DFT results

We ran DFT (r2SCAN) on BeW3N6 [#6] and found that its magnetic moment per atom is 0.00 Bohr magnetons per atom.
When KLi4Eu2Sb4 [Immm] is calculated with DFT (r2SCAN), the magnetic moment per atom is 0.00 Bohr magnetons per atom.
When Li2Pt2S5 [#12] is calculated with r2SCAN+rVV10, the magnetic moment per atom is 0.00 Bohr magnetons per atom.
We ran DFT (r2SCAN) on Zn3Sn2ON4 [Cc] and found that its magnetic moment per atom is 0.00 Bohr magnetons per atom.
When RbCrHfF7 [#8] is calculated with r2SCAN+U, the magnetic moment per atom is 0.00 Bohr magnetons per atom.
We ran r2SCAN+U on Ca3FeO4 [#166] (remark: the magnetic order is undecided) and found that its magnetic moment per atom is 0.50 Bohr magnetons per atom.
We ran r2SCAN+U+rVV10 on Co2CrI6 [#58] and found that its magnetic moment per atom is 0.00 Bohr magnetons per atom.
We ran DFT (PBE) on Cs2Al2S3I2 [#215] and found that its magnetic moment per atom is 0.00 Bohr magnetons per atom.
We ran DFT (r2SCAN) on GdIr2Ga2 [#129] (remark: the magnetic order is undecided) and found that its magnetic moment per atom is 0.00 Bohr magnetons per atom.
When Ni9O8(O2) [#164] is calculated with r2SCAN+U, the magnetic moment per atom is 0.00 Bohr magnetons per atom.
When Cs3CoF6 [#12] is calculated with r2SCAN+U (remark: the magnetic order is undecided), the magnetic moment per atom is 0.40 Bohr magnetons per atom.
We ran DFT (r2SCAN) on (NS2F4)(AsF6) [#4] and found that its magnetic moment per atom is 0.00 Bohr magnetons per atom.